DFT results

La5PtGe2 [Pbam] by r2SCAN → EFG V<sub>zz</sub> (Ge) -3.20 ×10²¹ V/m², η of the EFG at Ge 0.92, Ge quadrupolar coupling magnitude 15.2 MHz, Ge NQR frequency ν<sub>NQR</sub> (highest line) 2.35 MHz
Cs<sub>6</sub>BaBr<sub>8</sub> [R-3, #148] by r2SCAN+SOC → bandgap (r2SCAN, SOC included) 4.69 eV
Y<sub>3</sub>ScC<sub>2</sub>S<sub>2</sub> [P3m1, #156] by r2SCAN shifted to the HSE06 gap → computed absorption threshold measured from the band-gap energy 0.41 eV, photon energy at which the direct absorption coefficient reaches 10 μm⁻¹ 1.24 eV, optical absorption coefficient for vertical transitions at a wavelength of 589 nm 18 per μm, ideal solar cell efficiency for a 0.5 μm thick absorber with direct absorption only 14.7 %
Ca<sub>3</sub>Au<sub>2</sub>Ga [P4/mmm, #123] by r2SCAN → EFG V<sub>zz</sub> (Ga) -4.70 ×10²¹ V/m², η of the EFG at Ga 0.00, Ga quadrupolar coupling magnitude 19.4 MHz, Ga NQR frequency ν<sub>NQR</sub> (highest line) 9.72 MHz
Hf<sub>5</sub>Fe<sub>4</sub>Ir [P4/mmm, #123] by r2SCAN → bandgap calculated with spin–orbit coupling (SOC) 0.00 eV
LiMn<sub>2</sub>(PO<sub>4</sub>)<sub>2</sub>·2H<sub>2</sub>O [P1, #1] by r2SCAN+U → conduction-band density-of-states effective mass 11 m_0, electron effective density of states (Nc) at 300 K 9.3e+20 per cm³, gap to the next-higher conduction band in the same spin channel 2.00 eV, m<sub>h</sub>* 43 m_0, hole DOS effective mass 19 m_0, effective valence band density of states (300 K) 2.1e+21 per cm³
TaPd<sub>6</sub>Ag<sub>3</sub> [P2<sub>1</sub>/m, #11] by r2SCAN → g(E<sub>F</sub>) 0.39 per eV per atom
Zr<sub>11</sub>Co<sub>4</sub>Cu<sub>9</sub> [Cmmm, #65] by r2SCAN → zirconium 4d density of states at the Fermi energy per eV per zirconium atom 1.00, cobalt 3d density of states at the Fermi energy per eV per cobalt atom 0.65, copper 3d density of states at the Fermi energy per eV per copper atom 0.13
FeF2 [C2/m] by r2SCAN+U shifted to the HSE06 gap → long-wavelength index of refraction 1.53, electronic contribution to the dielectric constant 2.34, n at 589 nm 1.54, long-wavelength Δn 0.019, birefringence (λ = 589 nm) 0.020, Abbe number V<sub>d</sub> 57; vs experiment: FeF2 (P42/mnm): refractive index 1.514 (at 589 nm, middle principal value)
K2Pd3Se4 [Fddd] by r2SCAN+rVV10 → mean atoms-in-molecules (AIM) basin volume for K 22.0 Å3, mean atoms-in-molecules (AIM) basin volume for Pd 20.5 Å3, mean atoms-in-molecules (AIM) basin volume for Se 29.5 Å3
Sc<sub>2</sub>Ni<sub>2</sub>Si<sub>3</sub> [Cmcm, #63] by r2SCAN → ρλ product along the least favorable axis 41.5 ×10⁻¹⁶ Ω m²
TlAgRuF<sub>6</sub> [C2, #5] by r2SCAN → d<sub>NN</sub>(Ru–F) 1.92 Å, d<sub>NN</sub>(Ag–F) 2.39 Å, d<sub>NN</sub>(Tl–F) 2.73 Å